Simulation summary

compound & case & theory & remark & result \\
\hline
the reaction RuO3(OH)* → RuO4* + H* on Ru/Si-terminated CsCl-type RuSi(110) & - & harmonic transition-state theory on RPBE//rev-vdW-DF2 & - & log10 of the rate constant of the forward reaction in s⁻¹ at 200 °C -4.1; log10 of the rate constant of the forward reaction in s⁻¹ at 300 °C -1.1; log10 of the rate constant of the forward reaction in s⁻¹ at 400 °C 1.0; log10 k_b (s⁻¹ per site, unit coverages) at 300 °C 2.7 \\
dissociation of adsorbed CH₃CCH into adsorbed CH₂CCH and H on the Al/Sc-terminated Al₃Sc(111) surface & - & harmonic transition-state theory on r2SCAN+rVV10//rev-vdW-DF2 & the same calculation in rev-vdW-DF2 missed its lab check on barriers & log10 of the rate constant of the forward reaction in s⁻¹ at 200 °C 2.6; log10 of the rate constant of the forward reaction in s⁻¹ at 300 °C 4.3; log10 of the rate constant of the forward reaction in s⁻¹ at 400 °C 5.5; log10 k_b (s⁻¹ per site, unit coverages) at 300 °C 6.1; log10 of the fraction of gas-phase collisions with the surface that lead to reaction at 300 °C 0.0 \\
reaction Si(CH3)(N(CH3)2)* → SiN(CH3)2* + CH3* on Mo(110) & - & harmonic transition-state theory on optB88-vdW//rev-vdW-DF2 & the same calculation in rev-vdW-DF2 missed its lab check on barriers & log10 of the rate constant of the forward reaction in s⁻¹ at 200 °C 3.1; log10 of the rate constant of the forward reaction in s⁻¹ at 300 °C 4.9; log10 of the rate constant of the forward reaction in s⁻¹ at 400 °C 6.1; log10 k_b (s⁻¹ per site, unit coverages) at 300 °C 2.4 \\
(C5H5)Al(CH₃CH(CH₂)CH₃)(a) → Al(CH₃CH(CH₂)CH₃)(a) + C5H5(a) over Al/Co-terminated CoAl(110) & - & harmonic transition-state theory on RPBE//rev-vdW-DF2 & the program warned about an electronic state & log10 of the rate constant of the forward reaction in s⁻¹ at 200 °C 9.9; log10 of the rate constant of the forward reaction in s⁻¹ at 300 °C 10.5; log10 of the rate constant of the forward reaction in s⁻¹ at 400 °C 10.9 \\
the reaction Ru(CH3)Cp(CO)2* → Ru(CH3)Cp(CO)* + CO* on Ru(0001) & - & harmonic transition-state theory on optB88-vdW//rev-vdW-DF2 & the same calculation in rev-vdW-DF2 missed its lab check on barriers; the saddle has no imaginary mode on a rigid slab; it probably has a faster way to split & log10 of the rate constant of the forward reaction in s⁻¹ at 200 °C 12.1; log10 of the rate constant of the forward reaction in s⁻¹ at 300 °C 12.3; log10 of the rate constant of the forward reaction in s⁻¹ at 400 °C 12.4; log10 k_b (s⁻¹ per site, unit coverages) at 300 °C 6.4; log10 of the fraction of gas-phase collisions with the surface that lead to reaction at 300 °C 0.0 \\
scission of CNH* into CN* and H* on Si-terminated MnP-type RhSi(011) (cell axes ordered b < a < c) & - & harmonic transition-state theory on rev-vdW-DF2 & this method missed its lab check on barriers & log10 of the rate constant of the forward reaction in s⁻¹ at 200 °C 5.8; log10 of the rate constant of the forward reaction in s⁻¹ at 300 °C 7.3; log10 of the rate constant of the forward reaction in s⁻¹ at 400 °C 8.3; log10 k_b (s⁻¹ per site, unit coverages) at 300 °C 4.8 \\
elementary step cyclo[CH₂CH₂CH₂CHCH]* → cyclo[CH₂CH₂CHCHCH]* + H* on the Co/Si-terminated CoSi₂(110) surface & - & harmonic transition-state theory on optB88-vdW//rev-vdW-DF2 & the same calculation in rev-vdW-DF2 missed its lab check on barriers & log10 of the rate constant of the forward reaction in s⁻¹ at 200 °C 3.6; log10 of the rate constant of the forward reaction in s⁻¹ at 300 °C 5.2; log10 of the rate constant of the forward reaction in s⁻¹ at 400 °C 6.4; log10 k_b (s⁻¹ per site, unit coverages) at 300 °C 10.0; log10 of the fraction of gas-phase collisions with the surface that lead to reaction at 300 °C -0.5 \\
WCl₆ + SiCl₃ → WCl₅ + SiCl₄ reaction with all species adsorbed on the Si-terminated (112) surface of the tetragonal phase of WSi₂ & - & harmonic transition-state theory on optB88-vdW//rev-vdW-DF2 & the same calculation in rev-vdW-DF2 missed its lab check on barriers; a lower path, on which other bonds change too, may exist; a much lower path may exist; DFT didn't follow the whole path; further bonds break past the saddle & log10 of the site-normalized forward rate constant in s⁻¹ at unit coverages, 200 °C -12.3; log10 of the site-normalized forward rate constant in s⁻¹ at unit coverages, 300 °C -8.1; log10 of the site-normalized forward rate constant in s⁻¹ at unit coverages, 400 °C -5.1; log10 k_b (s⁻¹ per site, unit coverages) at 300 °C -7.0 \\
Zn(acac)* → Zn* + acac* on the Ni(111) surface & acac: acetylacetonate & harmonic transition-state theory on rev-vdW-DF2 & this method missed its lab check on barriers & log10 of the rate constant of the forward reaction in s⁻¹ at 200 °C 7.7; log10 of the rate constant of the forward reaction in s⁻¹ at 300 °C 8.4; log10 of the rate constant of the forward reaction in s⁻¹ at 400 °C 8.8; log10 k_b (s⁻¹ per site, unit coverages) at 300 °C 10.0 \\
the reaction Ti(NH3)Br4* → Ti(NH2)Br4* + H* on N/Ti-terminated TiN(100) & - & harmonic transition-state theory on r2SCAN+rVV10//rev-vdW-DF2 & the same calculation in rev-vdW-DF2 missed its lab check on barriers; a much lower path may exist & log10 of the rate constant of the forward reaction in s⁻¹ at 200 °C -5.4; log10 of the rate constant of the forward reaction in s⁻¹ at 300 °C -2.3; log10 of the rate constant of the forward reaction in s⁻¹ at 400 °C -0.2; log10 k_b (s⁻¹ per site, unit coverages) at 300 °C 3.3 \\
dissociation of adsorbed Al(N(CH₃)₂)3Cl into adsorbed Al(N(CH₃)₂)3 and Cl on Al-terminated Al₃Ta(110) & - & harmonic transition-state theory on r2SCAN+rVV10//rev-vdW-DF2 & the same calculation in rev-vdW-DF2 missed its lab check on barriers & log10 of the rate constant of the forward reaction in s⁻¹ at 200 °C 5.8; log10 of the rate constant of the forward reaction in s⁻¹ at 300 °C 7.2; log10 of the rate constant of the forward reaction in s⁻¹ at 400 °C 8.2; log10 k_b (s⁻¹ per site, unit coverages) at 300 °C 3.1 \\
elementary step SiHN(C(CH₃)(NCH₃))(CH₃)* → SiH* + Me-amd* on the silicon-terminated (111) surface of NiSi₂ & Me-amd: N,N'-dimethylacetamidinate & harmonic transition-state theory on optB88-vdW//rev-vdW-DF2 & the same calculation in rev-vdW-DF2 missed its lab check on barriers; the barrier may be too low, as DFT didn't follow the whole path & log10 of the rate constant of the forward reaction in s⁻¹ at 200 °C 7.3; log10 of the rate constant of the forward reaction in s⁻¹ at 300 °C 8.5; log10 of the rate constant of the forward reaction in s⁻¹ at 400 °C 9.3; log10 k_b (s⁻¹ per site, unit coverages) at 300 °C 7.9 \\
elementary step Al(CH₃)₂F* → Al(CH₃)F* + CH₃* on NiAl(110) with mixed Al/Ni termination & - & harmonic transition-state theory on optB88-vdW//rev-vdW-DF2 & the same calculation in rev-vdW-DF2 missed its lab check on barriers & log10 of the rate constant of the forward reaction in s⁻¹ at 200 °C 9.4; log10 of the rate constant of the forward reaction in s⁻¹ at 300 °C 9.9; log10 of the rate constant of the forward reaction in s⁻¹ at 400 °C 10.3; log10 k_b (s⁻¹ per site, unit coverages) at 300 °C 12.0; log10 of the fraction of gas-phase collisions with the surface that lead to reaction at 300 °C 0.0 \\
the reaction Ta(CH3O)2(NH)* → Ta(CH3O)2* + NH* on N-terminated ε-TaN(10-11) & - & harmonic transition-state theory on RPBE//rev-vdW-DF2 & - & log10 of the rate constant of the forward reaction in s⁻¹ at 200 °C 3.6; log10 of the rate constant of the forward reaction in s⁻¹ at 300 °C 5.3; log10 of the rate constant of the forward reaction in s⁻¹ at 400 °C 6.5; log10 k_b (s⁻¹ per site, unit coverages) at 300 °C 7.2 \\
surface reaction cyclo[CH(O)CHCHCHCH](a) → CHCHCHCHCHO(a) on the Co(0001) facet & - & harmonic transition-state theory on rev-vdW-DF2 & this method missed its lab check on barriers & log10 of the rate constant of the forward reaction in s⁻¹ at 200 °C 8.6; log10 of the rate constant of the forward reaction in s⁻¹ at 300 °C 9.4; log10 of the rate constant of the forward reaction in s⁻¹ at 400 °C 9.9; log10(k_−1/s⁻¹), reverse step, T = 300 °C 6.2 \\
decomposition CH₃C(CH₂)NC(CH₃)NCCH₃* → CH₃CNC(CH₃)NC(CH₂)CH₂* + H* over Ni-terminated δ-Ni₂Si(100), indexed with b < a < c & - & harmonic transition-state theory on r2SCAN+rVV10//rev-vdW-DF2 & the same calculation in rev-vdW-DF2 missed its lab check on barriers & log10 of the rate constant of the forward reaction in s⁻¹ at 200 °C 4.6; log10 of the rate constant of the forward reaction in s⁻¹ at 300 °C 6.1; log10 of the rate constant of the forward reaction in s⁻¹ at 400 °C 7.1; log10 k_b (s⁻¹ per site, unit coverages) at 300 °C 7.8 \\
the reaction Mo(CH3NCH2)(N(CH3)2)* → Mo(N(CH3)2)* + CH3NCH2* on Si-terminated hexagonal MoSi2(10-11) & - & harmonic transition-state theory on r2SCAN+rVV10//rev-vdW-DF2 & the same calculation in rev-vdW-DF2 missed its lab check on barriers; only an estimate, as no saddle converged & log10 of the rate constant of the forward reaction in s⁻¹ at 200 °C 11.4; log10 of the rate constant of the forward reaction in s⁻¹ at 300 °C 11.6; log10 of the rate constant of the forward reaction in s⁻¹ at 400 °C 11.7; log10 k_b (s⁻¹ per site, unit coverages) at 300 °C 7.4 \\
reaction Ir(hfac)* + O* → Ir(CF3C(O)CC(CF3)O)* + OH* on Ir(111) & hfac: hexafluoroacetylacetonate & harmonic transition-state theory on optB88-vdW//rev-vdW-DF2 & the same calculation in rev-vdW-DF2 missed its lab check on barriers; the barrier may be too low, as DFT didn't follow the whole path & log10 of the site-normalized forward rate constant in s⁻¹ at unit coverages, 200 °C -6.2; log10 of the site-normalized forward rate constant in s⁻¹ at unit coverages, 300 °C -2.9; log10 of the site-normalized forward rate constant in s⁻¹ at unit coverages, 400 °C -0.6; log10 k_b (s⁻¹ per site, unit coverages) at 300 °C 0.9 \\
MoO₂Br* → MoOBr* + O* on the Si-terminated Mo₃Si(110) surface & - & harmonic transition-state theory on optB88-vdW//rev-vdW-DF2 & the same calculation in rev-vdW-DF2 missed its lab check on barriers & log10 of the rate constant of the forward reaction in s⁻¹ at 200 °C 5.1; log10 of the rate constant of the forward reaction in s⁻¹ at 300 °C 6.5; log10 of the rate constant of the forward reaction in s⁻¹ at 400 °C 7.5; log10 k_b (s⁻¹ per site, unit coverages) at 300 °C 7.4 \\
reaction Ti(N(CH3)2)2(Cp)* → Ti(N(CH3)2)2* + (Cp)* on Si-terminated TiSi(210) (axes b < c < a) & - & harmonic transition-state theory on rev-vdW-DF2 & this method missed its lab check on barriers; the saddle has no imaginary mode on a rigid slab; the surface itself rearranges; DFT didn't follow the whole path & log10 of the rate constant of the forward reaction in s⁻¹ at 200 °C 5.8; log10 of the rate constant of the forward reaction in s⁻¹ at 300 °C 7.3; log10 of the rate constant of the forward reaction in s⁻¹ at 400 °C 8.3; log10 k_b (s⁻¹ per site, unit coverages) at 300 °C 7.4 \\
the reaction SiH2F2* → SiH2F* + F* on Si-terminated NbSi2(10-12) & - & harmonic transition-state theory on RPBE//rev-vdW-DF2 & - & log10 of the rate constant of the forward reaction in s⁻¹ at 200 °C 7.0; log10 of the rate constant of the forward reaction in s⁻¹ at 300 °C 8.0; log10 of the rate constant of the forward reaction in s⁻¹ at 400 °C 8.7; log10 k_b (s⁻¹ per site, unit coverages) at 300 °C 8.4; log10 of the fraction of gas-phase collisions with the surface that lead to reaction at 300 °C -7.8 \\
the reaction BH2F* → BHF* + H* on Rh(211) & - & harmonic transition-state theory on rev-vdW-DF2 & this method missed its lab check on barriers; further bonds break past the saddle & log10 of the rate constant of the forward reaction in s⁻¹ at 200 °C 8.6; log10 of the rate constant of the forward reaction in s⁻¹ at 300 °C 9.6; log10 of the rate constant of the forward reaction in s⁻¹ at 400 °C 10.3; log10 of the fraction of gas-phase collisions with the surface that lead to reaction at 300 °C 0.0 \\
dissociation of adsorbed AlFI into adsorbed AlF and I on the Al/Ir-terminated IrAl(110) surface & - & harmonic transition-state theory on optB88-vdW//rev-vdW-DF2 & the same calculation in rev-vdW-DF2 missed its lab check on barriers; DFT didn't follow the whole path & log10 of the rate constant of the forward reaction in s⁻¹ at 200 °C 10.3; log10 of the rate constant of the forward reaction in s⁻¹ at 300 °C 10.7; log10 of the rate constant of the forward reaction in s⁻¹ at 400 °C 10.9; log10 k_b (s⁻¹ per site, unit coverages) at 300 °C 7.1 \\
reaction Sc(acac)* → Sc(CH3C(O)CHC(CH2)O)* + H* on Sc/Si-terminated ScSi(010) (axes c < a < b) & acac: acetylacetonate & harmonic transition-state theory on optB88-vdW//rev-vdW-DF2 & the same calculation in rev-vdW-DF2 missed its lab check on barriers; the program warned about an electronic state; the barrier may be too low, as DFT didn't follow the whole path & log10 of the rate constant of the forward reaction in s⁻¹ at 200 °C 5.4; log10 of the rate constant of the forward reaction in s⁻¹ at 300 °C 6.6; log10 of the rate constant of the forward reaction in s⁻¹ at 400 °C 7.5; log10 k_b (s⁻¹ per site, unit coverages) at 300 °C 6.8 \\